DFT results

According to r²SCANh, TlLa$_{15}$AcIr$_{15}$O$_{48}$ (P1) has a computed bandgap of 1.9 eV.